First-principles data

Compound, Space group, System, Theory, Remark, Result
BiSbSnZn, R3m, "(11-20) surface, film 4.5 angstroms in thickness", LDA, doubtful: it includes the strain energy of another functional's geometry, surface energy 0.45 J/m2
GaIn5PSb5, Cm, "V_In[0] center (site 5 of 5), 36-atom simulation cell", GGA-PBEsol, -, calculated gap between filled and empty levels 0.000 eV
IrLiMgZn, F222, -, r²SCAN, -, density 8.457 g/cm³; mean distance to the nearest neighbour 2.679 Å; mean distance from Zn to its 12 nearest neighbours 2.722 Å; mean distance from Li to its 12 nearest neighbours 2.722 Å
Al2Ge2O7, P21/c, "(010) surface, film 14.4 angstroms in thickness", HSEsol, -, ionization energy 9.07 eV
CoFe2Pd, P4/mmm, -, SevenNet-l3i5 (machine-learned potential), -, energy of formation -0.09 eV/atom
BiHfSbZr, P-3m1, "Ge_Sb center (next to 6 Zr), substituted fraction x = 1/8", BEEF-vdW, -, density of states within about 0.4 eV of the Fermi level 0.431 states/eV per atom
Cd4Mg3O8Zn, Pmm2, "V_Mg[0] center (site 2 of 2), 32-atom simulation cell", N12, -, calculated widest gap near the Fermi level 0.567 eV; calculated gap between filled and empty levels 0.000 eV
Cu4Hg2SiGeS4Se4, P1, -, r²SCAN, -, mean distance from Si to its 4 nearest neighbours 2.232 Å
LaAgGeTe3, P21/m, "neutral Te-on-Ge antisite, 24-atom cell, from the pure elements", optB88-vdW, doubtful: it includes the strain energy of another functional's geometry, defect formation energy 1.34 eV
PdTe4, Pmna, "Se_Te center (4-fold site), substituted fraction x = 1/32", r2SCAN+SOC, -, density of states within about 0.4 eV of the Fermi level 0.474 states/eV per atom
CuAuO2, P63/mmc, "N substituting for O, 1 in 16", r²SCAN, -, density of states within about 0.4 eV of the Fermi level 0.381 states/eV per atom; spin polarisation near the Fermi level -3.00 %; net spin moment of the cell 11.91 μB; largest spin moment on one atom 0.906 μB
Al4GeO10Si, Amm2, "H_i[0] center, 48-atom cell, μi = μi(pure element)", HSE, doubtful: it includes the strain energy of another functional's geometry, defect formation energy 3.00 eV
ordered CdS0.5Se0.5, R3m, "O_i[0] center, 48-atom cell, μi = μi(pure element)", r²SCAN, -, defect formation energy 0.03 eV
anti-ThCr2Si2-type BiLa2O2, -, "H_O center, substituted fraction x = 1/10", r²SCAN, -, density of states within about 0.4 eV of the Fermi level 0.172 states/eV per atom
CHf2N5Zr4, Pmmm, "S_N center (site 1 of 3), substituted fraction x = 1/20", r2SCAN+D3(BJ), -, substitution energy 2.35 eV
SrLaAgIn, F-43m, "(110) surface, 8.2 Å film", SevenNet-l3i5 (machine-learned potential), -, surface energy 0.40 J/m2
BaFeO3, Pm-3m, "Co_Fe center, Co doping level: 12.5%", GGA-PBEsol, doubtful, spin polarisation near the Fermi level -23.37 %
HfMgSc2, R-3m, -, r2SCAN+SOC, -, volume 23.7 Å³/atom
monoclinic CoO6Sr2W, -, "Mo_W center, substituted fraction x = 1/4", HSE, doubtful, calculated widest gap near the Fermi level 2.386 eV; calculated gap between filled and empty levels 2.386 eV
AuSr2, I4/mcm, "Li_Au center, substituted fraction x = 1/8", LDA, doubtful: it includes the strain energy of another functional's geometry, substitution energy 1.61 eV
zircon-type O4SiZr, -, "Se_O center, substituted fraction x = 1/32", GGA-PBEsol, doubtful: the cell isn't fully relaxed, substitution energy 6.67 eV
CNNaS, Pnma, "(010) surface, film 10.0 angstroms in thickness", r²SCAN, -, surface energy 0.19 J/m2
BiGe2ScSe5, P3m1, "Ag_Ge center (site 2 of 2), substituted fraction x = 1/8", r2SCAN+rVV10, -, lattice constant a 3.898 Å; lattice constant c 17.07 Å; mean distance from the doped site to its 3 nearest neighbours 2.616 Å; change in volume per atom -1.432 %
Ag2In, Pnma, -, r²SCAN, -, energy of formation -0.04 eV/atom
CaCu2Ga2Sc, P-3m1, "Ga_Sc[0] center, 36-atom simulation cell", HISS, -, density of states within about 0.4 eV of the Fermi level 0.298 states/eV per atom
ordered Ta0.75Nb0.25Au2, Immm, -, HSE, -, density of states within about 0.4 eV of the Fermi level 0.238 states/eV per atom; energy of mixing from NbAu2 and TaAu2 in the P6/mmm structure -2.567 meV/atom
CaMgO8S2, P-3m1, "Cu_Mg center, substituted fraction x = 1/6", revM06, -, calculated gap between filled and empty levels 6.691 eV; net spin moment of the cell 1 μB; largest spin moment on one atom 0.902 μB
RuV2, Cmcm, -, SevenNet-0 (machine-learned potential), -, energy of formation -0.26 eV/atom
Nb14VPt, P4/mmm, -, r²SCAN, -, density of states within about 0.4 eV of the Fermi level 1.051 states/eV per atom
Ag2CaLi2P2, R-3m, -, PET-OMat-S (machine-learned potential), -, bulk modulus 56 GPa
Pb4S5SeSn2, Pm, -, rVV10, -, lattice constant a 6.083 Å; lattice constant b 4.248 Å; lattice constant c 12.74 Å
InP, -, "(110) slab, ~10 Å thick, outermost P replaced by As", HSE, -, electron affinity 3.86 eV